Formula; Symmetry; System; Method; Remark; Incompressibility [GPa]; measured
FePt₃; #221; at the lattice parameters of Ni₃Fe; MACE-MPA-0 (machine-learned potential); -; 892; -
ReSSe; R3m; -; PBE+D3(BJ); -; 56; -
cubic perovskite strontium hafnate; -; at p = 4.5 GPa; r2SCAN; doubtful; 193; -
magnesium oxide; #225; -; PBE+D3; -; 157; bulk modulus 167 GPa (room temperature or extrapolated to static limit)
ThSbTe; #129; -; r2SCAN; -; 73; -
GeSiO4; Cmmm; -; PW91; -; 247; -
CuAu-ordered AlGaAs₂; -; -; RPBE; -; 60; -
RuCoNiGe6; C2/c; -; MACE-MPA-0 (machine-learned potential); -; 124; -
body-centered cubic tungsten; -; -; AM05; -; 337; bulk modulus 314 GPa (at low temperature)
FeMgTe₂; #115; -; revPBE; not the ground state; 38; -
Ge₅SiN₈; #82; -; PET-OMat-S (machine-learned potential); -; 193; -
rutile niobium dioxide; -; -; MACE-MPA-0 (machine-learned potential); -; 230; NbO2 (I41/a): bulk modulus 235 GPa
W₃V₂Zr; #65; -; SevenNet-l3i5 (machine-learned potential); -; 227; -
In2AlP2As; P3m1; -; r2SCAN; -; 70; -
CdZn2Al2O6; R3m; -; SevenNet-0 (machine-learned potential); -; 149; -
TaTiSiGe; #47; -; PET-OMat-S (machine-learned potential); -; 145; -